Simulation summary

Task: estimate the r2SCAN result for oxygen-vacancy–hydrogen complex near the interface of an amorphous SiO₂ film on amorphous InGaZnO₄ (d_int = 5.6 Å (in a-SiO₂, from interface #1)) (remark: one site in one model; a metastable level in HSE06; the passivant doesn't stay bonded at the defect; its depth differs with its charge; the same calculation in HSE06 missed its lab check).
Answer: ε(+2/+1) − E_VBM, a-InGaZnO₄ 0.14 eV